Within DFT (PBEsol), ScCoC (P42/mmc) (spins ferromagnetic) is found to have a formation energy of -0.4 eV per atom.

Ir3PdCu2 (P4mm) was studied in SevenNet-l3i5 (machine-learned potential), where its formation energy equals 0.1 eV per atom.

Within DFT (r2SCAN), Ca₄Bi₃SbO₁₄ (C2/m) is found to have a formation energy of -2.0 eV per atom.

Within MACE-MPA-0 (machine-learned potential), Ca2CPNIBr (Pm) is found to have a formation energy of -1.1 eV per atom.

MgZn2Cl6 (C2/m) was studied in rVV10, where its formation energy equals -1.5 eV per atom.

LaSc₃Se₆ (Imm2) was studied in SCAN (remark: doubtful: it includes the strain energy of another functional's geometry), where its formation energy equals -1.9 eV per atom.

Within PET-OMAD-S (machine-learned potential), BaCaAg4Ge2S8 (P222) is found to have a formation energy of -0.8 eV per atom.

Within rSCAN, KNaBeGeCl₆ (R3) (remark: doubtful: it includes the strain energy of another functional's geometry) is found to have a formation energy of -1.6 eV per atom.